Calculated properties

| Formula | Space group | System | Method | Remark | Result | measured |
|---|---|---|---|---|---|---|
| ZrSiO4 | P2 | - | PBE | doubtful: it includes the strain energy of another functional's geometry | formation enthalpy -3.00 eV/atom | ZrSiO4 (phase not stated): formation enthalpy -2033.4 kJ/mol (298 K) |
| Cl₆NiTi | R3, No. 146 | atomically thin sheet, 2-layer-thick film | LDA | - | total magnetic moment per atom 0.25 Bohr magnetons per atom | - |
| SSeSn(110) surface | Imma, No. 74 | film thickness 10.6 Å | r²SCAN | - | mean distance to the closest neighbouring atom 2.571 angstrom; z_max − z_min of the slab's atomic positions 8.796 angstrom; closest atom–atom distance 2.480 angstrom | - |
| PdTe₂ (palladium ditelluride) | - | film with its surfaces parallel to the (101̄0) planes, thickness ≈ 10 Å | LDA (VWN) | doubtful | average DOS within approximately ±0.2 eV of the Fermi level 0.286 states/eV per atom | - |
| N₅Sc₃Y₂(010) surface | Immm, No. 71 | film thickness 9.3 Å | r²SCAN | doubtful: it includes the strain energy of another functional's geometry | surface energy σ 1.14 J/m^2 | - |
| Si₄TaW(010) surface | Cmmm, No. 65 | film thickness 4.0 Å | r²SCAN | - | workfunction 4.49 eV | - |
| AlGaN₂ | - | film with its surfaces parallel to the (112̄0) planes, thickness ~8 Å, B replacing the outermost Ga atoms | RPBE | - | VBM depth below vacuum 5.17 eV | - |
| Ga3AlPAs3 | Amm2 | neutral As interstitial, 32-atom cell | LDA | doubtful | net spin magnetic moment per cell 0.333 μ_B; maximum local spin moment 0.096 μ_B | - |
| Sb4SeTe5 | C2/m | - | PET-OMat-S (machine-learned potential) | doubtful: it relaxed to a cell whose proportions differ from the given one's by over 8% | formation enthalpy -0.16 eV/atom | - |
| Si (elemental silicon) | P1̄, No. 2 | V_Si[0] (site 4 of 4), 32 atoms per supercell | PBEsol | - | calculated HOMO-LUMO gap 0.162 eV | - |
| Se₃Sn₄Te | Pm3̄m, No. 221 | - | HSE03 | doubtful: it includes the strain energy of another functional's geometry | enthalpy of mixing ΔH_mix from the Fm3̄m end members SnTe and SnSe 13.85 meV/atom | - |
| C₂K₂Pt(112̄0) surface | P3̄m1, No. 164 | film thickness 5.1 Å | r²SCAN | - | VBM depth below vacuum 1.22 eV | - |
| ScTaO₄ (scandium orthotantalate) | C2/m, No. 12 | (001) face, film thickness 6.5 Å | PBEsol | - | surface energy σ 0.71 J/m^2 | - |
| TiVO4 | Cmmm | (010) surface, 13.2 Å film | PBE | - | average DOS within approximately ±0.2 eV of the Fermi level 0.372 states/eV per atom; spin polarization around the Fermi energy 99.96 %; maximum local spin moment 1.085 μ_B | - |
| Bi₂Sb₂Se₃Te₃ | Cm, No. 8 | atomically thin sheet, 2-layer-thick film | r2SCAN+D3(BJ)-ATM | doubtful | electron affinity χ 4.93 eV | - |
| NbPdS₆Ta | - | V_S[0] (site 5 of 6) in a sheet, 27 atoms per supercell | PBE | doubtful | workfunction 5.32 eV | - |
| Ge₅Pb₂Si₅ | P3m1, No. 156 | V_Si[0] (site 5 of 5), 36-site supercell, all Δμ = 0 relative to the elemental phases | PBEsol | - | defect formation energy -0.58 eV | - |
| BNaPt₃ | P6/mmm, No. 191 | Pd_Pt, 1 out of 18 | r²SCAN | - | average DOS within approximately ±0.4 eV of the Fermi level 0.271 states/eV per atom | - |
| MoS₆W₂ | Cm, No. 8 | W_S[0] (site 2 of 6), 36 atoms per supercell | r2SCAN+rVV10 | - | net spin magnetic moment per cell 2 μ_B; maximum local spin moment 1.326 μ_B | - |
| AlGa₂O₆Sc | R3, No. 146 | - | B3LYP | - | calculated energy band gap 5.86 eV | - |
| Al₂Cu | P3̄m1, No. 164 | - | r²SCAN | - | average DOS within approximately ±0.4 eV of the Fermi level 0.256 states/eV per atom | - |
| YSc4N5 | C2/m | (100) surface, 9.3 Å film | PBEsol | - | mean distance to the closest neighbouring atom 2.091 angstrom; z_max − z_min of the slab's atomic positions 7.836 angstrom; closest atom–atom distance 2.009 angstrom | - |
| Cd₂Co₃N₂Ni₃ | Pmmm, No. 47 | O_N (next to 4 Co and 2 Ni), 25% O substitution | PBE | - | average DOS within approximately ±0.4 eV of the Fermi level 0.823 states/eV per atom; spin polarization around the Fermi energy -47.90 %; net spin magnetic moment per cell 7.157 μ_B; maximum local spin moment 1.111 μ_B | - |
| K2S | Fm-3m | (111) surface, 8.5 Å film | r²SCAN | - | surface energy σ 0.20 J/m^2 | - |
| Ta₂Si (ditantalum silicide) | I4/mcm, No. 140 | (101) face, film thickness 7.9 Å | LDA | - | workfunction 4.03 eV | - |
| AgGaTe₂ (silver gallium ditelluride) | I4̄2d, No. 122 | (110) face, film thickness 8.9 Å | HSE06 | - | calculated Eg^dir 2.115 eV | bulk AgGaTe2 (chalcopyrite, I-42d): band gap 1.32 eV (298 K, direct) |
| Al₆Ca₃O₁₃Sr | R3m, No. 160 | - | PBEsol | - | effective mass of electrons 0.46 m0 | - |
| beta-trigermanium tetranitride(0001) surface | - | film thickness 7.7 Å | PBE | - | electron affinity χ 5.08 eV | - |
| CNTi₂ | Pmmn, No. 59 | Pb_Ti (next to 2 C and 4 N), 6.25% Pb substitution | PBEsol | - | average DOS within approximately ±0.4 eV of the Fermi level 0.306 states/eV per atom | - |
| Ga₂O₃ (gallium sesquioxide) | - | film with its surfaces parallel to the (100) planes, thickness ~12 Å, In replacing the outermost Ga atoms | RPBE | - | VBM depth below vacuum 6.71 eV | - |
| GeSi(112̄0) surface | R3̄m, No. 166 | H-passivated thin film, t = 3.9 Å | rSCAN | - | electron affinity χ 2.83 eV | - |
| HgSeTe₂Zn₂(112̄0) surface | P3m1, No. 156 | film thickness 6.4 Å | PBE | doubtful: it includes the strain energy of another functional's geometry | surface energy σ 0.22 J/m^2 | - |